{"formula": "Si dangling bond (backed by three O) with added H near the interface of SiO2 on Si(001)", "case": "d_int = 3.1 Å (in a-SiO2, from interface #1)", "xc": "r²SCAN", "remark": "one site in one model; a lower structure may be missing; the defect moves or rebonds away from this site; the same calculation in HSE06 missed its lab check", "binding energy (positive if bound) relative to interstitial H 2.3 Å into the amorphous SiO2 (Fermi level at the CBM of Si) [eV]": 3.09}
{"formula": "Ir(111)-(2×2) with 0.25 ML of O in fcc sites", "case": "O atom (in C6H15O3Si; bonded to C and Si, and to Ir of the surface) of reacted Si(OEt)4 (split into C6H15O3Si (on Ir and O) and C2H5O (on Ir)), surface coverage 0.98 nm⁻²", "xc": "RPBE ΔSCF on r²SCAN+rVV10 geometries", "remark": "its lab check passed, but had no case like this; other products may be lower", "Fermi-referenced O 1s XPS binding energy calibrated to a single measured peak [eV]": 531.81}
{"formula": "B20 cobalt monosilicide", "sg": "No. 198", "case": "Ga(Co) center", "xc": "r²SCAN", "remark": "not checked against measurements", "trace of the relaxation volume tensor [Å³]": 7.4, "strain derivative of the formation energy under tensile biaxial strain in the (001) plane [meV/%]": -140, "dE_f/dε (uniaxial stress ∥ [100], tensile ε > 0) [meV/%]": -51}
{"formula": "amorphous indium gallium zinc oxide with an atomic ratio of In:Ga:Zn = 2:1:1", "case": "Zn atom (bonded to 4 O; 3.11 Å from the defect) at interstitial H (charge +1; as a hydroxyl; nearest metals Zn at 2.3 Å, Zn at 2.3 Å, In at 2.6 Å, Ga at 2.8 Å and In at 3.0 Å)", "xc": "LAK on r²SCAN geometries", "remark": "such values missed their lab check; a learned potential made the glass", "⁶⁷Zn quadrupole coupling C_Q (eQV_zz/h) [MHz]": 9.2}